Calculated properties

an adlayer of atomic O on Si-terminated HfSi(210) (axes b < c < a), 1.07 nm² cell by harmonic free energies on rev-vdW-DF2 (remark: not checked against measurements; rough, and ignores reactions; a lower bound, as no denser layer was counted) → equilibrium surface coverage at 200 °C under 10 Pa of O2 15.0 per nm², equilibrium surface coverage at 300 °C under 10 Pa of O2 15.0 per nm², equilibrium surface coverage at 400 °C under 10 Pa of O2 15.0 per nm²